Calculated properties

We ran transition-state theory on ωB97M-V//r2SCAN+rVV10 on the reaction O-H* + Y(MeCp)3 → O-Y(MeCp)2* + MeCpH (Y(MeCp)3 = tris(methylcyclopentadienyl)yttrium) on amorphous HfO2 with 6.7 OH per 100 Å² of surface (1.19 nm² slab cell, gas phase at 10 Pa) (remark: r2SCAN+rVV10 missed its lab check on sticking probabilities; a lower path may exist; crowded by its periodic images; one patch of a glass that a learned potential made) and found that its Arrhenius parameter Ea for the rate constant from the adsorbed state at 250 °C is 0.80 eV and its log10[k(250 °C)/s⁻¹] for the adsorbed precursor state reacting is 4.9.
We ran transition-state theory on optB88-vdW//r2SCAN+rVV10 on the reaction AlEt3 → C6H14Al* + H* (by C-H scission; AlEt3 = triethylaluminium) at a full inhibitor layer of aniline (bound by aniline → C6H6N* + ½ H2; 5.4 per nm²), less one molecule per cell, on bare copper(111) (1.48 nm² slab cell, gas phase at 10 Pa) (remark: not checked against measurements; with estimated vibrations) and found that its Arrhenius parameter Ea for the rate constant from the adsorbed state at 250 °C is 1.14 eV, its log10[k(250 °C)/s⁻¹] for the adsorbed precursor state reacting is 1.5, its log10 of the reverse rate constant in s⁻¹ at 250 °C is 11.2 and its log10 of the probability of reaction per gas-surface collision at 250 °C is -8.5.
We ran transition-state theory on rev-vdW-DF2//r2SCAN+rVV10 on the reaction [C8H17O3P]H* + HfCl4 → [C8H17O3P]HfCl3* + HCl at a full inhibitor layer of octylphosphonic acid (bound by OctPO3H2 + OH* → PC8H18O3* + H2O; 4.1 per nm²) on amorphous SiO2 with 4.1 OH per 100 Å² of surface (1.45 nm² slab cell, gas phase at 10 Pa) (remark: not checked against measurements; a higher saddle may lie on the way; from a constrained structure, not a true saddle; one patch of a glass that a learned potential made; the slab has a lower form; the top may be a constrained point on the way into the layer; with estimated vibrations) and found that its Arrhenius parameter Ea for the rate constant from the adsorbed state at 250 °C is 0.69 eV, its log10[k(250 °C)/s⁻¹] for the adsorbed precursor state reacting is 5.4 and its log10 of the probability of reaction per gas-surface collision at 250 °C is -8.0.
We ran transition-state theory on r2SCAN+rVV10 on the reaction [C4H7O2]* + Ru(tmm)(CO)3 → [C4H7O2]Ru(tmm)(CO)2* + CO (Ru(tmm)(CO)3 = tricarbonyl(trimethylenemethane)ruthenium) at a full inhibitor layer of butanoic acid (bound by nPrCOOH → C4H7O2* + ½ H2; 6.3 per nm²) on bare ruthenium(0001) (1.57 nm² slab cell, gas phase at 10 Pa) (remark: not checked against measurements; from a constrained structure, not a true saddle; with estimated vibrations) and found that its Arrhenius parameter Ea for the rate constant from the adsorbed state at 250 °C is 5.60 eV, its log10(A / s⁻¹) for the reaction from the adsorbed state at 250 °C is 12.5, its log10[k(250 °C)/s⁻¹] for the adsorbed precursor state reacting is -41.5 and its log10 of the probability of reaction per gas-surface collision at 250 °C is -56.7.
When the reaction [CH3O3S]* + Mo(CO)6 → [CH3O3S]Mo(CO)5* + CO at a full inhibitor layer of methanesulfonic acid (bound by MeSO3H → CH3SO3* + ½ H2; 5.6 per nm²) on clean TiN(100) (1.78 nm² slab cell, gas phase at 10 Pa) is calculated with transition-state theory on r2SCAN+rVV10 (remark: not checked against measurements; with estimated vibrations), the Arrhenius parameter Ea for the rate constant from the adsorbed state at 250 °C is 1.41 eV, the log10(A / s⁻¹) for the reaction from the adsorbed state at 250 °C is 10.6, the log10[k(250 °C)/s⁻¹] for the adsorbed precursor state reacting is -3.0, the log10 of the reverse rate constant in s⁻¹ at 250 °C is 9.1 and the log10 of the probability of reaction per gas-surface collision at 250 °C is -17.0.
When the reaction HfCl4 → HfCl3* + Cl* at a full inhibitor layer of butanethiol (bound by BuSH → C4H9S* + ½ H2; 6.1 per nm²) on bare tungsten(110) (1.48 nm² slab cell, gas phase at 10 Pa) is calculated with transition-state theory on rev-vdW-DF2//r2SCAN+rVV10 (remark: not checked against measurements; from a constrained structure, not a true saddle; the top may be a constrained point on the way into the layer; with estimated vibrations), the Arrhenius parameter Ea for the rate constant from the adsorbed state at 250 °C is 4.08 eV, the log10[k(250 °C)/s⁻¹] for the adsorbed precursor state reacting is -27.7 and the log10 of the probability of reaction per gas-surface collision at 250 °C is -42.5.
We ran transition-state theory on ωB97M-V//r2SCAN+rVV10 on the reaction Mo(CO)6 → Mo(CO)5* + CO at a full inhibitor layer of trimethoxy(phenyl)silane (bound by SiPh(OMe)3 + H* → SiC8H11O2* + CH4O; 1.8 per nm²), less one molecule per cell, on amorphous Al2O3 with 7.2 OH per nm² (1.11 nm² cell, gas at 10 Pa) (remark: not checked against measurements; one patch of a glass that a learned potential made; the slab has a lower form; with estimated vibrations) and found that its Arrhenius parameter Ea for the rate constant from the adsorbed state at 250 °C is 1.25 eV, its log10[k(250 °C)/s⁻¹] for the adsorbed precursor state reacting is 1.1, its log10 of the reverse rate constant in s⁻¹ at 250 °C is 6.4 and its log10 of the probability of reaction per gas-surface collision at 250 °C is -8.4.